single interstitial W atom in a-Ru₅₀Zr₅₀, initially placed in the largest voids and relaxed, averaged over sites by PBEsol on r²SCAN geometries (remark: the same calculation in r2SCAN missed its lab check; a learned potential made the glass; other atoms move most in some hops; single hops understate the barrier to diffusion) => lowest barrier for a single hop 1.10 eV
α-alumina, antimony-on-aluminum substitution, charge state +2 by r2SCAN meta-GGA (remark: such values missed their lab check, which had only other elements) => ΔE_B(Al 2p) w.r.t. perfect bulk (initial-state approx., 1 atom, 2.8 Å from defect center) 1.20 eV, Al 2p core-electron binding energy shift ΔCEBE referenced to defect-free bulk (initial-state model, mean of 3 atoms at a distance of 2.9 Å from the defect centre) 0.96 eV, Al 2p core-electron binding energy shift ΔCEBE referenced to defect-free bulk (initial-state model, mean of 2 atoms at a distance of 3.3 Å from the defect centre) 0.77 eV
amorphous SiO2 with 4.1 OH per nm², reaction O-[C3H9Si]* + Ru(EtCp)2 → O-Ru(EtCp)* + [C3H9Si]EtCp (Ru(EtCp)2 = bis(ethylcyclopentadienyl)ruthenium) at a full inhibitor layer of (dimethylamino)trimethylsilane (bound by SiMe3(NMe2) + H* → SiC3H9* + C2H7N; 2.8 per nm²), less one molecule per cell,, 1.45 nm² cell by HSE06-D3(BJ)//r²SCAN+rVV10 (remark: not checked against measurements; one patch of a glass that a learned potential made; the slab has a lower form) => reaction energy to the adsorbed products, relative to the separated reactants 3.02 eV
ordinary oxygen site in the vicinity of the interface of amorphous HfO₂ on amorphous InGa₃Zn₂O₈, 5.5 Å into the amorphous HfO2 from interface 2, total charge +1, reaction: O-H → H on another O, sought towards the channel's middle by HISS + transition-state theory with a kT/h prefactor (remark: one path at one site in one model; not checked against measurements) => common logarithm of the zero-point-corrected back-reaction rate in s⁻¹ at 125 °C 3.5, common logarithm of the zero-point-corrected back-reaction rate in s⁻¹ at 400 °C 7.5
a-HfO₂ with a surface OH coverage of 6.7 per nm², reaction [C6H5S]* + HfCp(NMe2)3 → NMe2* + [C6H5S]Hf(C5H5)(NMe2)2 (HfCp(NMe2)3 = (cyclopentadienyl)tris(dimethylamido)hafnium) at a full inhibitor layer of benzenethiol (bound by PhSH + OH* → C6H5S* + H2O; 4.2 per nm²), surface cell area 1.19 nm², p = 10 Pa by transition-state theory on optB88-vdW//r²SCAN+rVV10 (remark: not checked against measurements; a higher saddle may lie on the way; from a constrained structure, not a true saddle; one patch of a glass that a learned potential made; with estimated vibrations) => log10 of the rate constant from the adsorbed state in s⁻¹ at 250 °C -25.9
layered hexagonal phase of Al₀.₆₇Sc₀.₃₃N with a lutetium cation fraction of 16.7%, constrained to stay flat, zero pressure, one Al₂₄Sc₁₆Lu₈N₄₈ SQS by DFT-LDA (remark: not checked against measurements) => energy difference from the wurtzite phase, E − E_wurtzite 30.4 meV per formula unit
reaction 1/2 [RhCl(PF3)2]2(g) + 4/3 AlH3(N(CH3)3)(g) → RhAl(s) + 1/3 AlCl3(g) + 4/3 N(CH3)3(g) + 2 PF3(g) + 2 H2(g) by r²SCAN+rVV10//rev-vdW-DF2 (remark: this method missed its lab check, putting depositions too far uphill) => reaction energy (electronic) -1.68 eV, reaction free energy at 200 °C with each gas at 1 bar -4.42 eV, reaction free energy at 300 °C with each gas at 1 bar -4.94 eV, reaction free energy at 400 °C with each gas at 1 bar -5.46 eV
gas-phase reaction Te(OMe)2 + NH3 → Te(NH2)(OMe) + MeOH by ωB97M(2)//PBE0-D3(BJ) (remark: not checked against measurements; the barrier from the reactants' complex may be much higher) => apparent enthalpy barrier of the single step at 298 K, relative to infinitely separated reactants 75.8 kJ mol⁻¹